When the band of the bend of OH bonded to Ga and In (mixed with the bend of OH bonded to Ga; the lower in wavenumber of 2 such; one mode per cell) at the reacting site after the step O-AlCl2* + H2O → O-AlCl(OH)* + HCl (earlier: AlCl3 monomer binds at O-H and loses Cl as HCl) on amorphous InGaZnO₄ slab bearing 6.9 OH per square nanometer of surface (1.2 nm² surface cell) is calculated with r²SCAN+rVV10 (remark: not checked against measurements; one small patch, and a learned potential made the glass; noisy force constants; the product may have lower forms), the per-cell infrared absorption intensity for light polarized normal to the surface is 0.6 km/mol.